Simulation summary

Formula & Symmetry & Case & Theory & Remark & Result & experiment \\
\hline
orthorhombic BaY$_{2}$O$_{4}$ & Pnma & - & r²SCAN & - & mean linear thermal expansion at 300 K 9.6 ppm/K; mean linear thermal expansion from 300 to 1000 K 10.6 ppm/K; fully quasi harmonic thermal expansion at 300 K 10.0 ppm/K; mean Gruneisen parameter at 300 K 1.55; thermal pressure at 300 K 3.5 MPa/K; zero point swelling 0.60 % of volume & linear thermal expansion coefficient = 10.8 10⁻⁶/K (298 to 1273 K) \\
monoclinic W$_{2}$Te$_{3}$Se & Pm & - & r2SCAN+rVV10 & - & mean on site force constant (W) 297 N/m; mean on site force constant (Te) 146 N/m; mean on site force constant (Se) 179 N/m & - \\
monoclinic Pb$_{6}$S$_{5}$ & C2/m & - & r2SCAN+rVV10 & - & volume 27.2 Å³/atom & - \\
cubic Rb$_{2}$SiF$_{6}$ & Fm$\bar{3}$m & - & r²SCAN & - & electronic permittivity 1.88; ionic permittivity 2.81; refractive index 1.37; birefringence 0.000; reflectance below the gap 0.025; electronic polarisability 8.07 Å³ per formula unit & refractive index = 1.3534 (at 589 nm) \\
monoclinic NaAuSe$_{2}$ & P2$_{1}$/c & - & r2SCAN + spin-orbit coupling & The undoped crystal's own electrons and holes change the coefficient by 10 μV/K or more up to 10¹⁹ per cm³ at 900 K, and the second set's often at heavier doping and lower temperature too. Those values hang on the gap, and on giving electrons and holes the same relaxation time. r2SCAN usually makes a gap too narrow. HSE06 gives these bands a gap of 1.56 eV & undoped Seebeck coefficient with scattering by density of states (600 K) -275 μV/K; undoped Seebeck coefficient with scattering by density of states (900 K) -317 μV/K & - \\
monoclinic C$_{12}$H$_{10}$MnN$_{4}$O$_{10}$ & C2/c & - & r2SCAN+rVV10 & - & isochoric specific heat at 298 K 0.926 J/(g K) & - \\
tetragonal CaZrV$_{2}$O$_{8}$ & I$\bar{4}$m2 & - & r²SCAN & - & refractive indices for light polarised (across c) 2.018; refractive indices for light polarised (along c) 2.242 & - \\
FeB-type HfSi & - & - & r2SCAN + spin-orbit coupling & The undoped crystal's own electrons and holes change the coefficient by 10 μV/K or more up to 10²¹ per cm³ at 300 K, up to 10²¹ at 600 K and up to 10²¹ at 900 K, and the second set's often at heavier doping and lower temperature too. Those values, of which some even have their sign reversed, hang on the overlap, and on giving electrons and holes the same relaxation time. HSE06 gives these bands no gap & undoped carriers of each sign (300 K) 5.3e+20 per cm³; undoped carriers of each sign (600 K) 6.2e+20 per cm³; undoped carriers of each sign (900 K) 7.8e+20 per cm³ & - \\
phenacite-type Li$_{2}$WO$_{4}$ & - & - & r²SCAN & without LO-TO splitting & highest zone-center phonon 958 cm-1 & - \\
Mg2Cd2Te3Se & C2 & at 300 K & r2SCAN+rVV10 & - & median free path (heat carriers) 130 nm; median speed (heat carriers) 1.8 km/s; median lifetime (heat carriers) 67 ps & - \\
rhombohedral BaHf(BO$_{3}$)$_{2}$ & R$\bar{3}$c & - & r²SCAN & - & rms displacement at 298 K (O, c) 0.124 Å; rms displacement at 298 K (O, perpendicular to c) 0.102 Å & - \\
trigonal Ge$_{3}$TeSe$_{2}$ & P3m1 & - & r2SCAN+rVV10 & - & nearest neighbours (Ge–Se) 2.65 Å; nearest neighbours (Ge–Te) 2.78 Å & - \\